| Crystal | Space group | Case | Method | Remark | Result |
|---|---|---|---|---|---|
| Ir8Rh2Co | #12 | - | GGA-PBEsol | - | density of states within about 0.4 eV of the Fermi energy 1.090 states/eV per atom; near-E_F spin polarization 0.67 %; largest local magnetic moment (spin contribution) 0.560 Bohr magnetons |
| NaMgCuF6(11-20) surface | #149 | 10.3 Å film | GGA-PBEsol | - | largest local magnetic moment (spin contribution) 1.114 Bohr magnetons |
| BaCaMo2O8 | I-4 | - | HSE | - | computed bandgap energy 5.32 eV |
| ScHfCuGa(110) surface | #216 | 4.6 Å film | r²SCAN | - | near-E_F spin polarization 56.29 % |
| Sc2Ru3Al(100) surface | #65 | 8.7 Å film | HSE | - | workfunction 4.18 eV |
| TaW6(100) surface | #139 | 4.8 Å film | HSE | - | density of states within about 0.2 eV of the Fermi energy 0.834 states/eV per atom |
| Ta2Nb4C3N3 | P-3m1 | neutral C interstitial, 48-atom cell, from the pure elements | GGA-PBEsol | - | E_form 4.45 eV |
| Ba2NiN2 | I4/mmm | (001) surface, 12.6 Å film | GGA-PBEsol | - | computed bandgap energy 0.00 eV |
| Cu3Au-type MgPt3 | - | - | LDA | - | ν_VRH 0.309; longitudinal sound velocity v_l (polycrystalline) 4.588 km/s; aggregate shear-wave velocity V_S 2.412 km/s; Debye temperature Θ_D from the average sound velocity 327.9 K |
| Nb5CrMn4(110) surface | #123 | 6.4 Å film | r²SCAN | - | net spin moment 0.72 μB per atom |
| Mg3RuPd2In3 | #189 | - | optB88-vdW | - | computed bandgap energy 0.00 eV |
| Fe9Se7S | F-43m | - | GGA-PBEsol | doubtful | net spin moment 0.75 μB per atom |
| SbGaTe3 | P21/m | - | HSEsol | - | computed minimum direct band gap 0.728 eV |
| V5Cr3(110) surface | #123 | 6.1 Å film | HSE12s | - | workfunction 4.88 eV |
| CoPdNi2(11-20) surface | #187 | 7.7 Å film | r²SCAN | doubtful: it includes the strain energy of another functional's geometry | γ_surf 1.95 J/m2 |
| IrIn2 | - | (110)-oriented slab, about 9 Å thick, with Mg for the outermost In | GGA-PBEsol | doubtful | density of states within about 0.2 eV of the Fermi energy 0.445 states/eV per atom |
| Mg2Au3Ag4 | #12 | neutral Mg interstitial (Mg_i), 36-atom cell | HSE | - | density of states within about 0.4 eV of the Fermi energy 0.229 states/eV per atom |
| RhPt2Bi4 | #12 | neutral antisite Bi on the Rh sublattice (Bi_Rh), 28-atom cell | HSE03 | - | density of states within about 0.4 eV of the Fermi energy 0.431 states/eV per atom |
| IrCuB | Fdd2 | neutral Ir-on-B antisite, 24-atom cell, from the pure elements | HSE | doubtful: it includes the strain energy of another functional's geometry | E_form 5.54 eV |
| In6GaAlN8 | #6 | neutral N-site vacancy (V_N) (site 8 of 8), 32-atom cell, from the pure elements | GGA-PBEsol | - | E_form 1.43 eV |
| TaW2Mo | #216 | - | GGA-PBEsol | - | minimum optical phonon frequency ω_min at the Γ point (imaginary modes negative) 172.0 cm^-1 |
| Zr4NiCu | I422 | Hf substituting for Zr, 1 in 16 | HSE | doubtful: the cells may differ in a second way, such as a distortion that only some of them made, so their differences needn't come from the stated change | density of states within about 0.4 eV of the Fermi energy 0.784 states/eV per atom |
| SiCN2 | #31 | - | r²SCAN | - | effective mass of electrons 0.59 m0 |
| Ti3PdPt2Ge2Si | Amm2 | - | LDA | doubtful: it includes the strain energy of another functional's geometry | E_form -0.86 eV per atom |